DFT results

Calculations on a neutral vacant Al site (Va_Al) in intermetallic Y3FeAl3Sn2 (No. 189) (27-atom cell, from the pure elements) with PBEsol yield a formation enthalpy of 2.39 eV. Calculations on a neutral Hg-on-S antisite defect (Hg_S) in Hg4SSeTe2 (No. 121) (32-atom cell, from the pure elements) with r2SCAN yield a formation enthalpy of 1.75 eV. With HSE06, we obtain for a neutral vacant Si site (Va_Si) (next to 2 Ge and 2 Si) in ordered Ge0.4Si0.6 (No. 80) (40-atom cell, Ge-rich) (remark: doubtful: it includes the strain energy of another functional's geometry) a formation enthalpy of 3.80 eV. With HSE06, we obtain for a neutral Y-on-Ga antisite in Y2Ga3Al3 (R-3m) (32-atom cell, from the pure elements) (remark: doubtful: it includes the strain energy of another functional's geometry) a formation enthalpy of 0.29 eV. Calculations on a neutral Pd-on-Al antisite in Y3PdNiCuAl3 (P3) (27-atom cell, from the pure elements) with OFR2 (remark: doubtful: it includes the strain energy of another functional's geometry) yield a formation enthalpy of -0.05 eV. Calculations on a neutral Sc-on-Rh antisite defect (Sc_Rh) in intermetallic ScRhNi4 (No. 216) (24-atom cell, from the pure elements) with PBEsol yield a formation enthalpy of -1.84 eV. With PBEsol, we obtain for a neutral Pt vacancy in PtNi2Si3 (R3m) (24-atom cell, from the pure elements) a formation enthalpy of 1.84 eV. With r2SCAN, we obtain for a neutral vanadium-on-Ga antisite defect in V5Ga2C3 (vanadium gallium carbide) (No. 166) (40-atom cell, from the pure elements) a formation enthalpy of 1.04 eV. With HSE06, we obtain for a neutral Hf-on-W antisite defect (Hf_W) (site 1 of 6) in ordered Hf0.5Ti0.5W7 (No. 65) (32-atom cell, from the pure elements) (remark: doubtful: it includes the strain energy of another functional's geometry) a formation enthalpy of 0.85 eV. Calculations on a neutral Zn-on-Pt antisite defect (Zn_Pt) in intermetallic SrPtCuZn (No. 160) (32-atom cell, from the pure elements) with r²SCAN+SOC (remark: doubtful: it includes the strain energy of another functional's geometry) yield a formation enthalpy of 1.25 eV. Calculations on a neutral vacant Sb site (Va_Sb) (next to 1 Al and 3 In) in In6AlAs4Sb3 (No. 160) (42-atom cell, from the pure elements) with r2SCAN (remark: doubtful) yield a formation enthalpy of 2.34 eV. Calculations on a neutral vacant Ni site (Va_Ni) in intermetallic LiZrNiIn (No. 216) (32-atom cell, from the pure elements) with r²SCAN+rVV10 yield a formation enthalpy of 2.63 eV. Calculations on neutral interstitial Au (Au_i) in intermetallic CaNi4Au8 (No. 12) (26-atom cell, from the pure elements) with MACE-MPA-0 (machine-learned potential) (remark: doubtful: a label or description may not fit the structure that was computed) yield a formation enthalpy of 2.08 eV. With r²SCAN+rVV10, we obtain for a neutral Se-on-S antisite defect (Se_S) (site 2 of 3) in ordered PbS0.75Se0.25 (No. 10) (32-atom cell, from the pure elements) a formation enthalpy of 0.12 eV. Calculations on neutral C at an interstitial site (C_i) in Sc3O (scandium oxide) (No. 182) (24-atom cell, O-rich) with r2SCAN yield a formation enthalpy of -1.47 eV. With r²SCAN+rVV10, we obtain for a neutral Co vacancy in ScIrCoB2 (I-4m2) (25-atom cell, from the pure elements) a formation enthalpy of 2.03 eV.